Simulation summary

| Crystal | Space group | Theory | Remark | E_form [eV per atom] |
|---|---|---|---|---|
| Ba2Pt2SnSbGe4 | Amm2, orthorhombic | optB86b-vdW | doubtful: it includes the strain energy of another functional's geometry | -0.7 |
| half-Heusler VCoSn | - | HSE06 | - | 0.0 |